According to r2SCAN+rVV10, an isolated slab with 5 metal-atom layers built from bulk P21/c Hf$_{0.5}$Zr$_{0.5}$O$_{2}$ in the (111) orientation (Hf and Zr in alternate planes, 2×1 cell, bare) (remark: not checked against measurements) has a cation interlayer distance d_1,2, counted from the surface and averaged over the two sides of the slab of 2.818 Å and a cation interlayer distance d_2,3, counted from the surface and averaged over the two sides of the slab of 2.830 Å.
According to r2SCAN+rVV10, a free-standing (011) film of 8 cation layers cut from monoclinic (P21/c) ZrO2 (in-plane lattice relaxed, with areas as cut, bare) (remark: not checked against measurements) has a cation interlayer distance d_1,2, counted from the surface and averaged over the two sides of the slab of 1.301 Å, a cation interlayer distance d_2,3, counted from the surface and averaged over the two sides of the slab of 2.260 Å, a cation interlayer distance d_3,4, counted from the surface and averaged over the two sides of the slab of 1.513 Å and a cation interlayer distance d_4,5, counted from the surface and averaged over the two sides of the slab of 2.178 Å.
At the r2SCAN+rVV10 level, a free-standing (-111) film of 8 cation layers cut from monoclinic (P21/c) HfO2 (in-plane lattice relaxed, with areas as cut, bare) (remark: not checked against measurements) shows a cation interlayer distance d_1,2, counted from the surface and averaged over the two sides of the slab of 3.160 Å, a cation interlayer distance d_2,3, counted from the surface and averaged over the two sides of the slab of 3.150 Å, a cation interlayer distance d_3,4, counted from the surface and averaged over the two sides of the slab of 3.148 Å and a cation interlayer distance d_4,5, counted from the surface and averaged over the two sides of the slab of 3.147 Å.
At the r2SCAN+rVV10 level, a free-standing (101) film of 4 cation layers cut from anatase (I41/amd) TiO2 (at +2% biaxial strain, bare) (remark: not checked against measurements) shows a cation interlayer distance d_1,2, counted from the surface and averaged over the two sides of the slab of 3.461 Å and a cation interlayer distance d_2,3, counted from the surface and averaged over the two sides of the slab of 3.433 Å.